Calculations on Cu₂GaBS₄ in I-4, #82 with mTASK yield a harmonic mean of the directional hole effective masses of 1.125 mₑ.
Experimentally, ScCo (Pm-3m) has a band gap of 0 eV (CsCl type, a metal, no gap). Calculations on CsCl-type ScCo with r²SCAN yield a theoretical energy band gap of 0.00 eV.
With r²SCAN, we obtain for TiNb₂Sb in Ama2, #40 (remark: doubtful) a resistivity ρ at 300 K of 133.0 μΩ cm.
With HSE06, we obtain for FeRuSi₈ in Cmmm, #65 a formation energy of -0.06 eV atom⁻¹.
Calculations on NaNS3 in R-3c with LDA (remark: doubtful: it includes the strain energy of another functional's geometry) yield a formation energy of -0.10 eV atom⁻¹.
Calculations on InGaP₂O₈ in C2, #5 with LDA yield a formation energy of -2.34 eV atom⁻¹.
Calculations on ZrPt₂Zn in P4/mmm, #123 with r²SCAN+SOC yield a mean atomic volume of 16.3 Å^3/atom.
With rVV10, we obtain for As2OSeS in P1 (-0.8% biaxial strain in the (010) plane) an E(ε) − E(0) of 0.272 meV per atom and a mean in-plane stress (negative in compression) of -0.255 GPa.
Calculations on VPbO₂ in R-3m, #166 (+3% strain applied along the [1-100] axis) with r²SCAN (remark: without LO-TO splitting) yield a highest-frequency Γ mode without LO–TO splitting of 519 cm^-1.
With HSEsol, we obtain for KIF₂ in P6₃/mmc, #194 (biaxially strained by +1.5% in the (10-10) plane) a theoretical energy band gap of 2.86 eV.
With HSE06, we obtain for Ti2TaWN2 in P4mm a DOS within ~0.2 eV of EF of 0.487 states/eV per atom.
Calculations on TaNb₃Se₂ in P4mm, #99 (biaxially strained by +1.5% in the (001) plane) with rVV10 yield a frequency of the lowest Γ-point optical mode (negative values denote imaginary frequencies) of 51.87 cm^-1.